Simulation summary

crystal & space group & system & method & remark & result \\
\hline
a-In-Zn-O (cation ratio In:Zn = 1:3) & - & O atom (bonded to 1 In and 3 Zn at 1.99 to 2.25 Å), pristine, quenched model 3 & DFT (r2SCAN) & such values missed their lab check; a learned potential made the glass & oxygen-17 quadrupolar coupling C_Q 1.66 MHz; EFG asymmetry parameter η 0.82 \\
bare Ru(0001) & - & C atom (in CH3; bonded to 3 H, and to 3 Ru of the surface) of reacted AlMe2Cl (split into CH3Al (on Ru), CH3 (on Ru) and Cl (on Ru)), coverage 0.99 per nm² & r²SCAN+rVV10 & other products may be lower & distance from C to its nearest bonded H neighbour 1.11 Å; max. C-H bond distance 1.12 Å; C–Ru bond length to the surface 2.29 Å; height above the topmost non-hydrogen atom of the adsorbate-free surface 1.7 Å \\
IrSi & Pnma & (201) surface, outer planes as cut: IrSi/Ir/Si/Si at depths of 0.0/0.2/0.6/0.9 Å, axes: 5.6 × 3.3 × 6.3 Å & optB88-vdW//rev-vdW-DF2 & not checked against measurements & γ$_{surf}$ 2.38 J/m^2 \\
3C-SiC (space group F-43m) doped with 3.0×10²¹ cm⁻³ As occupying 6.25% of the Si sites & - & without spin-orbit coupling, periodic arrangement of neutral dopant atoms, undoped bulk r2SCAN cell dimensions & HSE06 on r²SCAN geometries & not checked against measurements & no. of mobile electrons per dopant atom 1; calculated band gap E$_g$ of the undoped host 2.223 eV \\